Calculated properties

Q: What does GGA-PBE give for the (111) surface of L12 Fe3Pt in Pm-3m, cubic (8.6 Å film)?
A: The surface energy per unit area is 1.90 J/m2.

Task: estimate the rigid-ion Morse (force field) result for the (110) surface of rock-salt ZnO (4.5 Å film).
Answer: surface energy per unit area 1.98 J/m2

Q: What does PET-OMAD-S (machine-learned potential) give for the (001) surface of ZrS in P4/nmm (10.7 Å film)?
A: The surface energy per unit area is 0.28 J/m2.

Q: What does GGA-PBEsol give for the (100) surface of LaNi2Ge2 in I4/mmm, tetragonal (6.2 Å film)?
A: The surface energy per unit area is 1.50 J/m2.